DFT results

Tricarbonyl(trimethylenemethane)ruthenium adsorbed on a full inhibitor layer of butanethiol (bound by BuSH → C4H9S* + ½ H2; 5.7 per nm²), less one molecule per cell, on clean Ru(0001) (1.57 nm² cell, gas at 10 Pa) was studied in transition-state theory on rev-vdW-DF2//r²SCAN+rVV10 (remark: not checked against measurements; the adsorbed precursor has a lower state, perhaps behind a barrier; with estimated vibrations), where its log10 of the equilibrium fractional coverage by the intact molecule, ignoring reactions (250 °C) equals -10.0.
HfCl4 adsorbed on a full inhibitor layer of (dimethylamino)trimethylsilane (bound by SiMe3(NMe2) + H* → SiC3H9* + C2H7N; 3.9 per nm²) on amorphous Ta2O5 with 4.7 OH per nm² (1.27 nm² cell, gas at 10 Pa) was studied in transition-state theory on ωB97M-V//r²SCAN+rVV10 (remark: not checked against measurements; one patch of a glass that a learned potential made; the slab has a lower form; with estimated vibrations), where its log10 of the equilibrium fractional coverage by the intact molecule, ignoring reactions (250 °C) equals -8.9.